Simulation summary

La₂PdSb₂ [P6₃/mmc], P = 1.5 GPa by LDA -> density of states N(E) averaged over approximately EF ± 0.2 eV 0.220 states/eV per atom
SnC2O4 [C2/c], -0.5% biaxial strain in the (001) plane by vdW-DF-cx (remark: doubtful) -> harmonic average of the effective mass of holes over crystal directions 1.386 m₀
orthorhombic-I ZrO2 [Pbca], +3% shear strain between [010] and [001] by PBEsol -> harmonic average of the effective mass of holes over crystal directions 1.985 m₀, elastic strain energy 3.925 meV atom⁻¹, shearing stress (τ) 3.737 GPa
Cu₃AgCd₂Si₂Se₄Te₄ [C2] by PBEsol -> volume per atom 25.3 Å^3/atom